1. MnPd2Al4 (R-3m): r2SCAN (remark: doubtful) orbital moment of the most magnetic element 0.011 μB
2. CoNi<sub>2</sub>Pd (P4/mmm, no. 123), (001) biaxial strain, ε = +1%: PBEsol orbital moment of the most magnetic element 0.078 μB, energy relative to the unstrained cell 1.676 meV/atom, mean in-plane stress, positive in tension 2.249 GPa
3. NbCo<sub>3</sub> (I4/mmm, no. 139): PBEsol orbital moment of the most magnetic element 0.035 μB
4. TiCoPtAl (F-43m, no. 216), +2.4% strain applied along the [001] axis: PBEsol orbital moment of the most magnetic element 0.019 μB, energy relative to the unstrained cell -1.670 meV/atom, uniaxial stress, positive in tension -1.808 GPa
5. CrFeIr<sub>2</sub> (Pmmm, no. 47), (001) biaxial strain, ε = +1%: LDA orbital moment of the most magnetic element 0.079 μB, energy relative to the unstrained cell 5.310 meV/atom, mean in-plane stress, positive in tension 6.951 GPa
6. FeCo<sub>2</sub>Rh (I-4m2, no. 119), same cell size and shape as FeIr<sub>2</sub>Rh: LDA orbital moment of the most magnetic element 0.079 μB
7. FePt<sub>2</sub>Co (Pmmm, no. 47): r2SCAN orbital moment of the most magnetic element 0.068 μB, Poisson's ratio (Hill average) 0.354, longitudinal speed of sound in a polycrystal 4.553 km/s, transverse speed of sound in a polycrystal 2.165 km/s, elastic Debye temperature 303.3 K
8. TaRuCoGa (F-43m, no. 216): LDA orbital moment of the most magnetic element 0.027 μB